First-principles data

transition-state theory on r2SCAN+rVV10 gives the reaction MoCl5 → MoCl4* + Cl* at a full inhibitor layer of aniline (bound by aniline → C6H6N* + ½ H2; 3.9 per nm²) on Cu(100) (clean surface) (1.01 nm² cell, gas at 10 Pa) (remark: not checked against measurements; from a constrained structure, not a true saddle; the inhibitors move aside, over an unknown barrier; the top may be a constrained point on the way into the layer; with estimated vibrations) a base-10 logarithm of the reverse rate coefficient in s⁻¹ at 400 °C of -0.1.
r2SCAN+rVV10 gives tetrakis(dimethylamido)hafnium adsorbed on a full inhibitor layer of (dimethylamino)trimethylsilane (bound by SiMe3(NMe2) + H* → SiC3H9* + C2H7N; 3.3 per nm²) on OH/H-terminated Si0.5Ge0.5(100) (Si-OH and Ge-H on every dimer, alternating from side to side along the row) (1.22 nm² cell) (remark: not checked against measurements; one random arrangement of the alloy) a non-dissociative adsorption energy (negative if bound) of -0.62 eV.
transition-state theory on rev-vdW-DF2//r2SCAN+rVV10 gives MoCl5 adsorbed on a full inhibitor layer of bis(dimethylamino)dimethylsilane (bound by SiMe2(NMe2)2 → SiC4H12N* + C2H6N*; 1.3 per nm²) on clean c-TaN(100), distorted (1.54 nm² cell) (remark: not checked against measurements; its electronic state is in doubt; the ideal slab's distortion is peculiar to this cell; with estimated vibrations) an Arrhenius activation energy of molecular desorption at 400 °C of 5.16 eV, a decadic logarithm of the molecular desorption rate constant in s⁻¹ at 250 °C of -30.1, a decadic logarithm of the molecular desorption rate constant in s⁻¹ at 400 °C of -19.0 and a decadic logarithm of the molecular desorption rate constant in s⁻¹ at 550 °C of -12.0.
rev-vdW-DF2//r2SCAN+rVV10 predicts that the reaction MoCl5 → MoCl4* + Cl* at a full inhibitor layer of phenylphosphonic acid (bound by PhPO3H2 → PC6H6O3* + ½ H2; 4.5 per nm²), less one molecule per cell, on bare TiN(100) slab (1.78 nm² cell) (remark: not checked against measurements; from a constrained structure, not a true saddle; the top may be a constrained point on the way into the layer) has an ETS relative to the separated reactants of -0.88 eV and a TS energy on the inhibited surface relative to that on the uninhibited surface, each at its best site of 3.95 eV.
r2SCAN+rVV10 gives the reaction HfCl4 → HfCl3* + Cl* at a full inhibitor layer of (dimethylamino)dimethyl(3,3,3-trifluoropropyl)silane (bound by SiMe2(C2H4CF3)(NMe2) → SiC6H13NF3* + CH3*; 1.3 per nm²), less one molecule per cell, on W(110) (clean surface) (1.48 nm² cell) (remark: not checked against measurements) an ETS relative to the separated reactants of -2.75 eV, a ΔE‡ (from the adsorbed state) of 0.22 eV, a TS energy on the inhibited surface relative to that on the uninhibited surface, each at its best site of 0.27 eV and a reaction energy from the separated reactants to the adsorbed products of -3.13 eV.
transition-state theory on rev-vdW-DF2//r2SCAN+rVV10 predicts that diethylzinc adsorbed on a full inhibitor layer of aniline (bound by aniline + OH* → C6H6N* + H2O; 4.2 per nm²), less one molecule per cell, on amorphous HfO2 with 6.7 OH per nm² (1.19 nm² cell) (remark: not checked against measurements; one patch of a glass that a learned potential made; with estimated vibrations) has an Arrhenius activation energy of molecular desorption at 250 °C of 0.45 eV, a decadic logarithm of the molecular desorption rate constant in s⁻¹ at 150 °C of 11.6 and a decadic logarithm of the molecular desorption rate constant in s⁻¹ at 250 °C of 12.7.
transition-state theory on r2SCAN+rVV10 predicts that the reaction [C5H7O2]* + MoCl5 → Cl* + [C5H7O2]MoCl4* at a full inhibitor layer of acetylacetone (enol) (bound by Hacac + OH* → C5H7O2* + H2O; 3.6 per nm²), less one molecule per cell, on amorphous Al2O3 film surface with an areal OH density of 7.2/nm² (1.11 nm² cell, gas at 10 Pa) (remark: not checked against measurements; an unconfirmed saddle; one patch of a glass that a learned potential made; the product can fall back, so it assumes a further step that takes 1 s; the slab has a lower form; with estimated vibrations) has a common logarithm of the net per-site reaction rate in s⁻¹ at 250 °C, competition from other reactions ignored of -13.5, a common logarithm of the net per-site reaction rate in s⁻¹ at 400 °C, competition from other reactions ignored of -13.6 and a common logarithm of the net per-site reaction rate in s⁻¹ at 550 °C, competition from other reactions ignored of -13.6.
r2SCAN+rVV10 predicts that the reaction Ru(tmm)(CO)3 → C7H5O3Ru* + H* (by C-H scission, and then H2O leaves to the gas; Ru(tmm)(CO)3 = tricarbonyl(trimethylenemethane)ruthenium) at a full inhibitor layer of butylphosphonic acid (bound by BuPO3H2 → PC4H10O3* + H*; 2.8 per nm²), less one molecule per cell, on wurtzite-structure (B4) CoO(0001) with 5.7 bridging OH per nm², standing in for the native oxide of cobalt (1.40 nm² cell) (remark: not checked against measurements; from a constrained structure, not a true saddle; the highest top is that of the by-product's leaving; the true top may be higher) has an ETS relative to the separated reactants of 0.83 eV, a ΔE‡ (from the adsorbed state) of 1.80 eV and an energy of an earlier top, at which the bonds change (relative to the separated reactants) of 0.09 eV.
transition-state theory on optB88-vdW//r2SCAN+rVV10 gives tetrakis(dimethylamido)hafnium adsorbed on a full inhibitor layer of bis(dimethylamino)dimethylsilane (bound by SiMe2(NMe2)2 + H* → SiC4H12N* + C2H7N; 1.9 per nm²) on disordered RuO2 on Ru(0001) with an OH density of 3.8 nm⁻² (ruthenium native-oxide model) (1.57 nm² cell) (remark: not checked against measurements; a surface atom is drawn up, over an unknown barrier; its electronic state is in doubt; one patch of a glass that a learned potential made; with estimated vibrations) an Arrhenius activation energy of molecular desorption at 250 °C of 1.02 eV, a decadic logarithm of the molecular desorption rate constant in s⁻¹ at 150 °C of 10.1 and a decadic logarithm of the molecular desorption rate constant in s⁻¹ at 250 °C of 12.4.
transition-state theory on optB88-vdW//r2SCAN+rVV10 gives the reaction O-H* + Ir(acac)3 → O-Ir(acac)2* + Hacac (Ir(acac)3 = tris(acetylacetonato)iridium) at a full inhibitor layer of (dimethylamino)trimethylsilane (bound by SiMe3(NMe2) + H* → SiC3H9* + C2H7N; 2.8 per nm²), less one molecule per cell, on amorphous SiO2 film surface with an areal OH density of 4.1/nm² (1.45 nm² cell, gas at 10 Pa) (remark: not checked against measurements; from a constrained structure, not a true saddle; one patch of a glass that a learned potential made; the slab has a lower form; the top may be a constrained point on the way into the layer; with estimated vibrations) an Arrhenius activation energy Ea with the adsorbed state as initial state, T = 250 °C of 1.43 eV, a log k (base 10, k in s⁻¹) for the surface reaction from the adsorbed state at 250 °C of -3.2, a base-10 logarithm of the reverse rate coefficient in s⁻¹ at 250 °C of 10.4 and a log10 γ (γ = reaction probability per collision) at 250 °C of -12.6.
transition-state theory on HSE06-D3(BJ)//r2SCAN+rVV10 predicts that the reaction Ru(dmbd)(CO)2* + H2 → RuH(dmbd)(CO)2* + H* (with that H on an atom that held the fragment) on amorphous MoO3 with 4.1 OH per nm² (a model of molybdenum's native oxide), carrying the product of Ru(dmbd)(CO)3 → Ru(dmbd)(CO)2* + CO (1.46 nm² cell, gas at 10 Pa) (remark: not checked against measurements; from a constrained structure, not a true saddle; its electronic state is in doubt; one patch of a glass that a learned potential made; the adsorbed and transition states count from slightly different forms of the surface; the precursor's own reaction is doubtful; the reference surface relaxed to a lower form; with estimated vibrations) has an Arrhenius activation energy Ea with the adsorbed state as initial state, T = 250 °C of 0.83 eV and a log k (base 10, k in s⁻¹) for the surface reaction from the adsorbed state at 250 °C of 5.5.
optB88-vdW//r2SCAN+rVV10 gives the reaction C2H5O* + H2O → EtOH + OH* at a full inhibitor layer of ethanol (bound by EtOH + OH* → C2H5O* + H2O; 4.5 per nm²) on monoclinic ZrO2(-111), hydroxylated (4.5 bridging OH per nm²) (1.33 nm² cell) (remark: r2SCAN+rVV10 missed its lab check on layers' densities and losses; other bonds change too) a reaction energy from the separated reactants to the separated products of 0.37 eV and a product desorption energy of 0.67 eV.
r2SCAN+rVV10 gives the reaction Ru(EtCp)* + H2 → RuH* + EtCpH on AlN(0001), with NH2 on three in four of the top Al atoms and NH3 on the rest, carrying the product of N-H* + Ru(EtCp)(NC4H4) → N-Ru(EtCp)* + pyrrole (1.00 nm² cell) (remark: not checked against measurements; a higher saddle may lie on the way; the polar slab has an unscreened field; the precursor's own reaction is doubtful) a ΔE‡ (from the adsorbed state) of 1.15 eV and an ETS relative to the separated reactants of 1.07 eV.
r2SCAN+rVV10 gives the reaction MoO2Br* + H2 → (MoO2Br·H2)* (with its H-H bond parted) on MoO2Br2-reacted amorphous WO3 (4.1 OH/nm², tungsten native-oxide model), i.e. after O-H* + MoO2Br2 → O-MoO2Br* + HBr (1.46 nm² cell) (remark: not checked against measurements; one patch of a glass that a learned potential made; the path was followed in a higher electronic state) a reaction energy from the separated reactants to the adsorbed products of -0.30 eV.
transition-state theory on rev-vdW-DF2//r2SCAN+rVV10 (no better than guessing on published processes) gives the initial uptake of tricarbonyl(2,3-dimethylbutadiene)ruthenium with no inhibitor on TiN(111), with a full layer of F in the places of the next N versus methylated amorphous SiO2 (a model of SiOCH), with 2.8 Si-CH3 and 1.4 OH per nm² (precursor at 10 Pa) (remark: this method missed its lab check on sticking probabilities; first steps on ideal surfaces, not a film's selectivity; one patch of a glass that a learned potential made; the slab may have a lower form; this approach missed its lab check on selectivity; uptake on F-covered TiN may be too high; uptake on SiOCH may be too low) a log10 of the uptake rate on F-covered TiN over that on SiOCH (150 °C) of -6.2.
r2SCAN+rVV10 gives H2O adsorbed on a full inhibitor layer of ethanol (bound by EtOH → C2H5O* + ½ H2; 5.4 per nm²) on Co(0001) (clean surface) (1.47 nm² cell) (remark: includes a rearrangement of the surface) a Δμ per cell on adsorption (positive for positive end outward) of -0.05 e Å, a Δφ on adsorption of 0.07 eV, a ZPE correction to the adsorption energy of 0.09 eV and a ΔS_ads (harmonic, 250 °C, 1 bar) of -158 J/(mol K).
transition-state theory on HSE06-D3(BJ)//r2SCAN+rVV10 gives the reaction [C6H5N]H* + Hf(NMe2)4 → [C6H5N]Hf(NMe2)3* + HNMe2 (Hf(NMe2)4 = tetrakis(dimethylamido)hafnium) at a full inhibitor layer of aniline (bound by aniline + OH* → C6H6N* + H2O; 3.3 per nm²), less one molecule per cell, on hydroxylated hexagonal La2O3(0001), with 10.0 OH per nm² (1.20 nm² cell, gas at 10 Pa) (remark: not checked against measurements; the slab has a lower form; the surface has many forms, and lower ones may exist; with estimated vibrations) an Arrhenius activation energy Ea with the adsorbed state as initial state, T = 250 °C of 1.23 eV, a log k (base 10, k in s⁻¹) for the surface reaction from the adsorbed state at 250 °C of -1.2, a base-10 logarithm of the reverse rate coefficient in s⁻¹ at 250 °C of 13.0 and a log10 γ (γ = reaction probability per collision) at 250 °C of -11.5.
transition-state theory on HSE06-D3(BJ)//r2SCAN+rVV10 predicts that the reaction Si-H* + MoO2(acac)2 → Si-MoO2(acac)* + Hacac (MoO2(acac)2 = bis(acetylacetonato)dioxomolybdenum) on Si(100)-(2×1) with two H per dimer, one on each dimer atom (2.36 nm² cell, gas at 10 Pa) (remark: r2SCAN+rVV10 missed its lab check on sticking probabilities; with estimated vibrations) has a common logarithm of the net per-site reaction rate in s⁻¹ at 150 °C, competition from other reactions ignored of -16.3, a common logarithm of the net per-site reaction rate in s⁻¹ at 250 °C, competition from other reactions ignored of -13.7, a common logarithm of the net per-site reaction rate in s⁻¹ at 350 °C, competition from other reactions ignored of -11.9 and a common logarithm of the net per-site reaction rate in s⁻¹ at 450 °C, competition from other reactions ignored of -10.5.
transition-state theory on rev-vdW-DF2//r2SCAN+rVV10 gives the reaction Ru(C6H6)(chd) → Ru(C6H6)* + chd* (Ru(C6H6)(chd) = (benzene)(1,3-cyclohexadiene)ruthenium) on bare (001) face of TiSi2 in the C54 structure (Strukturbericht notation) (1.57 nm² cell, gas at 10 Pa) (remark: this method missed its lab check on sticking probabilities; from a constrained structure, not a true saddle; its electronic state is in doubt; other bonds change too; the adsorbed molecule has a nearly broken bond; the slab has a lower form; with estimated vibrations) a common logarithm of the net per-site reaction rate in s⁻¹ at 150 °C, competition from other reactions ignored of 3.6, a common logarithm of the net per-site reaction rate in s⁻¹ at 250 °C, competition from other reactions ignored of 4.1, a common logarithm of the net per-site reaction rate in s⁻¹ at 350 °C, competition from other reactions ignored of 4.1 and a common logarithm of the net per-site reaction rate in s⁻¹ at 450 °C, competition from other reactions ignored of 4.1.
rev-vdW-DF2//r2SCAN+rVV10 predicts that the reaction C3H4F3S* → C3H3F3 + SH* at a full inhibitor layer of CF3C2H4SH (bound by CF3C2H4SH → C3H4SF3* + ½ H2; 5.7 per nm²) on Ru(0001) (clean surface) (1.57 nm² cell) (remark: r2SCAN+rVV10 missed its lab check on layers' densities and losses) has a ΔE‡ of 1.92 eV, a ΔE_rxn to the adsorbed products of 1.29 eV, a ΔE_rxn (separated products) of 1.51 eV and a product desorption energy of 0.22 eV.
transition-state theory on optB88-vdW//r2SCAN+rVV10 gives H2 adsorbed on Cu2O(100) with 5.6 bridging OH per nm² (a model of copper's native oxide), carrying the product of O-H* + WF6 → O-WF5* + HF (1.43 nm² cell) (remark: not checked against measurements) an Arrhenius activation energy of molecular desorption at 250 °C of 0.00 eV, a decadic logarithm of the molecular desorption rate constant in s⁻¹ at 150 °C of 12.9, a decadic logarithm of the molecular desorption rate constant in s⁻¹ at 250 °C of 12.9, a decadic logarithm of the molecular desorption rate constant in s⁻¹ at 350 °C of 12.9 and a decadic logarithm of the molecular desorption rate constant in s⁻¹ at 450 °C of 12.9.
r2SCAN+rVV10 predicts that the reaction MoO2Cl2 → MoOCl2* + O* on bare NiSi(010) slab cut from the Pnma cell with b as its shortest edge (1.13 nm² cell) (remark: other bonds change too; the slab has a lower form) has a dTS(Mo–O) of the bond cleaved in the reaction of 2.92 Å and a lower bound on ν_imag of the transition state of 152 cm⁻¹.
r2SCAN+rVV10 predicts that Si2H6 adsorbed on unpassivated, adsorbate-free p(2x2) Ge(100) with asymmetric surface dimers (1.28 nm² cell) has a non-dissociative adsorption energy (negative if bound) of -0.55 eV.
transition-state theory on rev-vdW-DF2//r2SCAN+rVV10 predicts that MoO2Cl2 adsorbed on a full inhibitor layer of butanethiol (bound by BuSH → C4H9S* + ½ H2; 6.5 per nm²), less one molecule per cell, on bare NiAl(110) slab (0.92 nm² cell) (remark: not checked against measurements; it binds more strongly between the inhibitors; the adsorbed precursor is ionized, so this holds only at about one per cell; the reference layer relaxed to a lower form; with estimated vibrations) has an Arrhenius activation energy of molecular desorption at 400 °C of 0.60 eV, a decadic logarithm of the molecular desorption rate constant in s⁻¹ at 250 °C of 10.6, a decadic logarithm of the molecular desorption rate constant in s⁻¹ at 400 °C of 11.9 and a decadic logarithm of the molecular desorption rate constant in s⁻¹ at 550 °C of 12.7.
rev-vdW-DF2//r2SCAN+rVV10 predicts that the reaction C3H4F3S* → C3H3F3 + SH* at a full inhibitor layer of CF3C2H4SH (bound by CF3C2H4SH → C3H4SF3* + ½ H2; 5.9 per nm²) on Mo(110) (clean surface) (1.54 nm² cell) (remark: r2SCAN+rVV10 missed its lab check on layers' densities and losses; from a constrained structure, not a true saddle; the products lie above the transition state; the saddle may be that of another motion) has a ΔE‡ of 1.14 eV.
r2SCAN+rVV10 predicts that the reaction [C5H4N]* + MoCl5 → Cl* + [C5H4N]MoCl4* at a full inhibitor layer of pyridine (bound by pyridine → C5H4N* + ½ H2; 4.2 per nm²) on bare Pt(111) (1.67 nm² cell) (remark: not checked against measurements) has a reaction energy from the separated reactants to the adsorbed products of -0.90 eV.
r2SCAN+rVV10 gives the reaction O-H* + Mo(PhEt)2 → O-Mo(PhEt)(PhEt·H)* (Mo(PhEt)2 = bis(ethylbenzene)molybdenum) on β-Si3N4(0001) with 6.0 × 10¹⁴ cm⁻² OH and 6.0 × 10¹⁴ cm⁻² NH (1.50 nm² cell) (remark: not checked against measurements; the slab has a lower form) a reaction energy from the separated reactants to the adsorbed products of -0.37 eV.